Calculated properties

According to PBEsol+U, gadolinium gallium garnet (Ia3̄d) has a net magnetic moment of 1.05 μB per atom.
At the r2SCAN level, Ta₂Ru₄CoNi (P4/mmm) (ε = -3% along [001], all other strain components zero) shows a mean distance to the nearest neighbour of 2.641 Å, a shortest distance from Co to its first shell of neighbours of 2.640 Å and a longest distance from Co to its first shell of neighbours of 2.698 Å.
At the r²SCAN+D3(BJ)-ATM level, C₉H₅F₃MoO₃ (P1) (under 4 GPa) shows a computed smallest direct gap of 3.336 eV.
According to r2SCAN, Ni₃AuSn₂ (P6₃/mmc) (ε_biax = +0.75% in the (0001) plane) has a strain normal to the (0001) plane of -0.496 %.